Calculated properties

amorphous Al₂O₃ with 7.2 OH per 100 Å² of surface, reaction O-[C3H9Si]* + Mo(NMe2)4 → O-Mo(NMe2)3* + [C3H9Si]NMe2 (Mo(NMe2)4 = tetrakis(dimethylamido)molybdenum) at a full inhibitor layer of (dimethylamino)trimethylsilane (bound by SiMe3(NMe2) + H* → SiC3H9* + C2H7N; 2.7 per nm²), A = 1.11 nm² per cell by optB88-vdW//r2SCAN+rVV10 (remark: not checked against measurements; one patch of a glass that a learned potential made; the slab has a lower form) -> TS energy relative to separated reactants 1.42 eV, activation energy from the adsorbed state 2.36 eV, ΔE_rxn (separated reactants → adsorbed products) 1.09 eV, ΔE, separated reactants → separated products 0.31 eV
amorphous SiO₂ with a methylated surface, used as a model of SiOCH, having 2.8 Si-CH₃ and 1.4 OH per square nanometer, reaction O-H* + Ru(tmm)(CO)3 → O-Ru(CO)3(tmm·H)* (Ru(tmm)(CO)3 = tricarbonyl(trimethylenemethane)ruthenium) at a full inhibitor layer of butanoic acid (bound by nPrCOOH + OH* → C4H7O2* + H2O; 0.7 per nm²), A = 1.45 nm² per cell by ωB97M-V//r2SCAN+rVV10 (remark: not checked against measurements; one patch of a glass that a learned potential made; the slab may have a lower form) -> TS energy relative to separated reactants 2.15 eV, activation energy from the adsorbed state 2.75 eV, TS energy on the inhibited surface relative to that on the uninhibited surface, each at its best site 1.52 eV, ΔE_rxn (separated reactants → adsorbed products) 0.96 eV
clean TiN(100), reaction [C4H9O3P]H* + RuCp2 → [C4H9O3P]Ru(C5H5)* + CpH (RuCp2 = bis(cyclopentadienyl)ruthenium) at a full inhibitor layer of butylphosphonic acid (bound by BuPO3H2 → PC4H10O3* + ½ H2; 5.6 per nm²), A = 1.78 nm² per cell by optB88-vdW//r2SCAN+rVV10 (remark: not checked against measurements; from a constrained structure, not a true saddle) -> TS energy relative to separated reactants 8.55 eV
bare Cu(111), reaction Hf(NMe2)4 → C8H23HfN4* + H* (by C-H scission; Hf(NMe2)4 = tetrakis(dimethylamido)hafnium) at a full inhibitor layer of acetic acid (bound by AcOH → C2H3O2* + ½ H2; 6.7 per nm²), less one molecule per cell,, 1.48 nm² cell by rev-vdW-DF2//r2SCAN+rVV10 (remark: not checked against measurements) -> TS energy relative to separated reactants 0.53 eV, activation energy from the adsorbed state 1.13 eV
bare Pt(111), reaction Ru(tmm)(CO)3 → Ru(tmm)(CO)2* + CO* (Ru(tmm)(CO)3 = tricarbonyl(trimethylenemethane)ruthenium) at a full inhibitor layer of trimethoxy(propyl)silane (bound by Si(nPr)(OMe)3 → SiC6H15O3* + ½ H2; 1.8 per nm²), 1.67 nm² cell by rev-vdW-DF2//r2SCAN+rVV10 (remark: not checked against measurements; from a constrained structure, not a true saddle; the inhibitors move aside, over an unknown barrier; the top may be a constrained point on the way into the layer) -> TS energy relative to separated reactants -0.48 eV, TS energy on the inhibited surface relative to that on the uninhibited surface, each at its best site 2.52 eV
bare W(110), reaction [C5H4N]* + Ru(EtCp)2 → EtCp* + [C5H4N]Ru(EtCp)* (Ru(EtCp)2 = bis(ethylcyclopentadienyl)ruthenium) at a full inhibitor layer of pyridine (bound by pyridine → C5H4N* + ½ H2; 4.7 per nm²), 1.48 nm² cell by optB88-vdW//r2SCAN+rVV10 (remark: not checked against measurements; from a constrained structure, not a true saddle) -> TS energy relative to separated reactants 5.42 eV, activation energy from the adsorbed state 6.32 eV
bare Mo(110) surface, reaction [C5H7O2]* + MoO2Cl2 → Cl* + [C5H7O2]MoO2Cl* at a full inhibitor layer of acetylacetone (enol) (bound by Hacac → C5H7O2* + ½ H2; 3.3 per nm²), A = 1.54 nm² per cell by optB88-vdW//r2SCAN+rVV10 (remark: not checked against measurements; an unconfirmed saddle) -> TS energy relative to separated reactants 0.70 eV
amorphous HfO₂ with 6.7 OH per 100 Å² of surface, reaction O-[C3H7Cl2Si]* + Hf(NMe2)4 → O-Hf(NMe2)3* + [C3H7Cl2Si]NMe2* (Hf(NMe2)4 = tetrakis(dimethylamido)hafnium) at a full inhibitor layer of trichloro(propyl)silane (bound by Si(nPr)Cl3 + H* → SiC3H7Cl2* + HCl; 2.5 per nm²), A = 1.19 nm² per cell by optB88-vdW//r2SCAN+rVV10 (remark: not checked against measurements; one patch of a glass that a learned potential made) -> TS energy relative to separated reactants 1.48 eV, activation energy from the adsorbed state 2.65 eV
TiSi₂O₆ (amorphous), reaction Ti-O + H2O → Ti-OH + H-O of one molecule with one Ti-O bond, for cleavage of one 1.75 Å bond selected for a low transition-state energy, where the attacked Ti has 4 O neighbors and the departing O has 2 Ti neighbors, with an Ti–O–Ti angle of 99° by r2SCAN+rVV10 (remark: barely checked against measurements; a learned potential made the glass; other bonds change too; probably about 0.2 eV too low, to judge by coupled cluster on molecules; the search is unsure in glasses with a metal; the attacked bond doesn't fully break; counted from a lower form of the glass) -> TS energy (relative to the isolated molecule and bare glass) -0.40 eV
bare Ru(0001) surface, reaction HfCl4 → HfCl3* + Cl* at a full inhibitor layer of trimethylamine (bound by NMe3 → C3H8N* + ½ H2; 3.2 per nm²), A = 1.57 nm² per cell by rev-vdW-DF2//r2SCAN+rVV10 (remark: not checked against measurements; the inhibitors move aside, over an unknown barrier; the top may be a constrained point on the way into the layer) -> TS energy relative to separated reactants -0.21 eV, TS energy on the inhibited surface relative to that on the uninhibited surface, each at its best site 2.11 eV
m-ZrO₂(1̄11) hydroxylated with 4.5 bridging OH nm⁻², reaction O-H* + MoCl5 → O-MoCl4* + HCl at a full inhibitor layer of butylphosphonic acid (bound by BuPO3H2 + OH* → PC4H10O3* + H2O; 4.5 per nm²), less one molecule per cell,, A = 1.33 nm² per cell by r2SCAN+rVV10 (remark: not checked against measurements; an unconfirmed saddle; the reference layer relaxed to a lower form) -> TS energy relative to separated reactants 0.72 eV, activation energy from the adsorbed state 1.41 eV, TS energy on the inhibited surface relative to that on the uninhibited surface, each at its best site 2.81 eV
amorphous Si3N4 with 4.3 NH2 and 4.3 NH per nm², reaction [C5H7O2]* + Hf(NMe2)4 → NMe2* + [C5H7O2]Hf(NMe2)3 (Hf(NMe2)4 = tetrakis(dimethylamido)hafnium) at a full inhibitor layer of acetylacetone (enol) (bound by Hacac + NH2* → C5H7O2* + NH3; 3.4 per nm²), less one molecule per cell,, 1.16 nm² cell by r2SCAN+rVV10 (remark: not checked against measurements; from a constrained structure, not a true saddle; its edge-sharing tetrahedra may be unusually reactive; one patch of a glass that a learned potential made; the slab has a lower form) -> TS energy relative to separated reactants 2.94 eV, activation energy from the adsorbed state 4.01 eV
bare C54-TiSi2(001), reaction [C5H4N]* + Ru(tmm)(CO)3 → [C5H4N]Ru(tmm)(CO)2* + CO (Ru(tmm)(CO)3 = tricarbonyl(trimethylenemethane)ruthenium) at a full inhibitor layer of pyridine (bound by pyridine → C5H4N* + H*; 3.8 per nm²), 1.57 nm² cell by optB88-vdW//r2SCAN+rVV10 (remark: not checked against measurements; from a constrained structure, not a true saddle; the slab has a lower form) -> TS energy relative to separated reactants 3.47 eV, activation energy from the adsorbed state 4.29 eV
amorphous Ta₂O₅ with 4.7 OH per 100 Å² of surface, reaction [C6H5N]H* + HfCl4 → [C6H5N]HfCl3* + HCl at a full inhibitor layer of aniline (bound by aniline + OH* → C6H6N* + H2O; 3.9 per nm²), A = 1.27 nm² per cell by HSE06-D3(BJ)//r2SCAN+rVV10 (remark: not checked against measurements; one patch of a glass that a learned potential made; the slab has a lower form) -> TS energy relative to separated reactants 1.29 eV, activation energy from the adsorbed state 2.02 eV, ΔE_rxn (separated reactants → adsorbed products) 1.02 eV, ΔE, separated reactants → separated products 1.05 eV
Nb₂O₅ (amorphous), reaction Nb-O + H2O → Nb-OH + H-O of one molecule with one Nb-O bond, one representative site, d(Nb–O) = 1.91 Å, ∠Nb–O–Nb = 151°, attacked Nb bound to 5 O, leaving O to 2 Nb by rev-vdW-DF2 on r2SCAN+rVV10 geometries (remark: barely checked against measurements; a learned potential made the glass; other bonds change too; probably about 0.2 eV too low, to judge by coupled cluster on molecules; the search is unsure in glasses with a metal; the attacked bond doesn't fully break) -> TS energy (relative to the isolated molecule and bare glass) 0.50 eV
Hf₂Si₂O₅N₂ (amorphous), reaction Hf-N + NH3 → Hf-NH2 + H-N of one molecule with one Hf-N bond, for a single site chosen for its low-energy transition state, bond length 2.06 Å, the Hf under attack bound to 3 O and 2 N and the departing N to 4 Hf, Hf–N–Hf angles to the bond 94°, 103° and 136° by r2SCAN+rVV10 (remark: barely checked against measurements; a learned potential made the glass; other bonds change too; probably about 0.2 eV too low, to judge by coupled cluster on molecules; the search is unsure in glasses with a metal; the attacked bond doesn't fully break) -> TS energy (relative to the isolated molecule and bare glass) -0.01 eV, E_act with respect to the molecule's most favorable state next to the bond 1.46 eV
amorphous WO3 with 4.1 OH per nm² (a model of tungsten's native oxide), reaction MoCl5 → MoCl4* + Cl* at a full inhibitor layer of butylphosphonic acid (bound by BuPO3H2 + OH* → PC4H10O3* + H2O; 1.4 per nm²), 1.46 nm² cell by rev-vdW-DF2//r2SCAN+rVV10 (remark: not checked against measurements; from a constrained structure, not a true saddle; one patch of a glass that a learned potential made) -> TS energy relative to separated reactants -0.43 eV, activation energy from the adsorbed state 0.29 eV, TS energy on the inhibited surface relative to that on the uninhibited surface, each at its best site 0.12 eV
Si₂N₂O (amorphous), reaction Si-O + H2O → Si-OH + H-O of one molecule with one Si-O bond, at a typical Si–O–Si linkage of 128°, breaking bond 1.64 Å, target Si bonded to 1 O and 3 N, leaving O to 2 Si by PBE0-D3(BJ) on r2SCAN+rVV10 geometries (remark: barely checked against measurements; a learned potential made the glass; probably about 0.2 eV too low, to judge by coupled cluster on molecules; the attacked bond doesn't fully break) -> TS energy (relative to the isolated molecule and bare glass) 2.43 eV, E_act with respect to the molecule's most favorable state next to the bond 2.54 eV
organosilicate glass (SiCOH) with 25% of the bridging O atoms replaced by CH₂ (Si₃₂C₁₆O₄₈H₃₂ supercell), reaction Si-C + H2O → Si-OH + H-C of one molecule with one Si-C bond, lowest located in a site search for this bond type by r2SCAN on r2SCAN+rVV10 geometries (remark: barely checked against measurements; the glass is a bond-switching model; probably about 0.2 eV too low, to judge by coupled cluster on molecules) -> TS energy (relative to the isolated molecule and bare glass) 1.65 eV
a-Si:H (10% H, H₁₂Si₁₀₈ cell), reaction Si-Si + NH3 → Si-NH2 + H-Si of one molecule with one Si-Si bond, selected typical bond: 2.33 Å, target Si coordination: 4 Si, leaving Si coordination: 4 Si, angles to the bond at the leaving atom: 98°, 99°, 102° by r2SCAN+rVV10 (remark: barely checked against measurements; a learned potential made the glass; other bonds change too; some cells of the glass have a lower form; probably about 0.2 eV too low, to judge by coupled cluster on molecules) -> TS energy (relative to the isolated molecule and bare glass) 4.76 eV
amorphous silicon oxycarbide with 9% C and no H (modelled as Si42C10O64), reaction Si-O + HCl → Si-Cl + H-O of one molecule with one Si-O bond, at one 1.68 Å bond picked for a low product, with the attacked Si bonded to 3 O and 1 C, and the leaving O to 2 Si at an angle of 125° to the bond by rev-vdW-DF2 on r2SCAN+rVV10 geometries (remark: barely checked against measurements; the glass is a bond-switching model; probably about 0.2 eV too low, to judge by coupled cluster on molecules) -> TS energy (relative to the isolated molecule and bare glass) 0.27 eV, E_act with respect to the molecule's most favorable state next to the bond 0.75 eV
Si(111) with one H bonded to every outermost Si atom, etch step (*Si)2SiBr2 + Br(g) → (*Si)SiBr3 + *Si• (Br• breaking the Si-Si back bond; once the site has reacted with 1 HBr), surface area of 1.15 nm² per cell by rev-vdW-DF2//r2SCAN+rVV10 (remark: r2SCAN+rVV10 missed its lab check on barriers; its electronic state is in doubt; semilocal DFT tends to lower or remove radicals' barriers; the path was followed in a higher electronic state; the saddle covers only a later part of the step; without the halogen atom's spin-orbit coupling) -> TS energy relative to separated reactants -0.94 eV